Simulation summary

Q: What does r2SCAN give for Si (silicon) (space group Fd$\bar{3}$m, cubic) (fully relaxed (110)[001] shear deformation)?
A: The relative change in shear-plane spacing at 21% shear strain is 0.5 %, the relative change in shear-plane spacing at 24.5% shear strain is 0.7 %, the relative change in shear-plane spacing at 28% shear strain is 1.2 %, the relative change in shear-plane spacing at 31.5% shear strain is 2.1 %, the relative change in shear-plane spacing at 33.2% shear strain is 2.7 % and the relative change in shear-plane spacing at 35% shear strain is 33.0 %.

Q: What does r2SCAN give for an ordered alloy with Ge on 1 of 8 Al sites in AlN (space group P63mc) (wurtzite structure, neutral Al7GeN8 cell of symmetry P3m1, in shear on (10-10) along [-12-10], other stresses relaxed) (remark: run without spin, though a magnetic state lies lower at the highest stress)?
A: The relative change in shear-plane spacing at 1.4% shear strain is 0.2 %, the relative change in shear-plane spacing at 2.4% shear strain is 0.3 %, the relative change in shear-plane spacing at 3.5% shear strain is 0.4 %, the relative change in shear-plane spacing at 7% shear strain is 0.7 %, the relative change in shear-plane spacing at 10.5% shear strain is 1.2 % and the relative change in shear-plane spacing at 14% shear strain is 1.8 %.